* tetragonal lead zirconium titanium oxide (Pb3ZrTi2O9) in No. 99: DFT (PBEsol) (remark: doubtful: it relaxed to a cell whose proportions differ from the given one's by over 8%) lowest zone-center optical phonon frequency (negative if imaginary) 32.59 cm⁻¹, average electronic part of the relative permittivity 6.837, zero-frequency electronic refractive index (directional average) 2.615, Δn (ne − no) -0.089
* orthorhombic Bi1 F2 S2 Sb1 in No. 31: r2SCAN+D3(BJ) lowest zone-center optical phonon frequency (negative if imaginary) -116.5 cm⁻¹
* Ga2AsSb in P3m1, -1.2% uniaxial strain along [11-20]: MACE-MPA-0 (machine-learned potential) lowest zone-center optical phonon frequency (negative if imaginary) 38.06 cm⁻¹
* tetragonal rubidium silver selenide (RbAgSe) in No. 129: r2SCAN meta-GGA lowest zone-center optical phonon frequency (negative if imaginary) 33.67 cm⁻¹
* orthorhombic calcium nickel silicide (CaNi2Si) in No. 59, keeping the BaNi2Si lattice: r2SCAN meta-GGA lowest zone-center optical phonon frequency (negative if imaginary) 64.18 cm⁻¹
* InAlP2 in I-42d, +3% biaxial strain in the (001) plane, other dimensions held: HSE06 hybrid DFT lowest zone-center optical phonon frequency (negative if imaginary) 90.80 cm⁻¹
* cubic intermetallic Ta2MnRu in No. 225: DFT (PBEsol) lowest zone-center optical phonon frequency (negative if imaginary) 149.3 cm⁻¹
* orthorhombic zirconium tin oxide (ZrSnO4) in No. 65, at p = 2 GPa: r2SCAN meta-GGA lowest zone-center optical phonon frequency (negative if imaginary) 115.4 cm⁻¹
* orthorhombic lead(IV) oxide (PbO2) in No. 58, at p = 4.5 GPa: DFT (PBEsol) lowest zone-center optical phonon frequency (negative if imaginary) 86.95 cm⁻¹
* Hf2MoSiC4 in P3m1: PET-OMAD-S (machine-learned potential) lowest zone-center optical phonon frequency (negative if imaginary) 46.07 cm⁻¹
* trigonal Mo1 Se3 Te1 Zr1 in No. 156, [1-100]–[0001] shear strain: +3%: rVV10 lowest zone-center optical phonon frequency (negative if imaginary) 19.06 cm⁻¹
* triclinic As2 Cd1 Mg1 P2 Sn2 in No. 1, -1.5% strain applied along the [100] axis: PET-OMat-S (machine-learned potential) lowest zone-center optical phonon frequency (negative if imaginary) 56.94 cm⁻¹
* tetragonal Al5 As1 N2 P2 in No. 119, at p = 6 GPa: DFT-LDA lowest zone-center optical phonon frequency (negative if imaginary) 63.19 cm⁻¹, average electronic part of the relative permittivity 8.034, zero-frequency electronic refractive index (directional average) 2.834, Δn (ne − no) 0.090
* orthorhombic titanium vanadium carbide (TiV3C4) in No. 25: HSE06 hybrid DFT lowest zone-center optical phonon frequency (negative if imaginary) 152.0 cm⁻¹
* InGa4PAs4 in R3m, at 3 GPa: PET-OMat-S+D3(BJ) (machine-learned potential) lowest zone-center optical phonon frequency (negative if imaginary) 29.31 cm⁻¹
* trigonal Al4 As3 In2 N3 in No. 156, keeping the Ga2Al4N3As3 lattice: PET-MAD-S 1.6 (machine-learned potential) lowest zone-center optical phonon frequency (negative if imaginary) 20.93 cm⁻¹